DFT results

compound	system	theory	result
formation of RhH(SH)Cl(CO)2 from RhCl(CO)2 and H2S by gas-phase oxidative addition	-	ωB97X-D3(BJ)	atomic charge of Rh in the first reactant from Hirshfeld population analysis 0.27 e; internuclear distance of the reacting S–H bond in the second reactant 1.34 angstrom; second-reactant Mayer bond order for the S–H bond that undergoes reaction 0.99; S Hirshfeld charge (reactant 2) -0.13 e
gas-phase reaction Rh(Me-amd)(CO)2 + CH3CH2I → Rh(Me-amd)(C2H5)I(CO)2	Me-amd: N,N'-dimethylacetamidinate	ωB97X-D3(BJ)	atomic charge of Rh in the first reactant from Hirshfeld population analysis 0.22 e; internuclear distance of the reacting C–I bond in the second reactant 2.13 angstrom; second-reactant Mayer bond order for the C–I bond that undergoes reaction 1.03; Hirshfeld partial charge on C at the reaction site of the second reactant -0.08 e